* tetragonal TaAl3 (tantalum trialuminide) in I4/mmm, D0₂₂, (001)[010] shear, other stress components relaxed: r²SCAN (remark: past the first instability in r2SCAN) smallest tantalum–aluminum separation at maximum stress between atoms that were neighbours at zero strain 2.66 angstrom, maximum Ta–Al bond length at peak stress (bonds as defined in the unstrained crystal) 3.57 angstrom, min. Al-Al distance at max. stress (neighbors defined at zero strain) 2.62 angstrom, length of the longest original Al–Al bond at the stress maximum 3.41 angstrom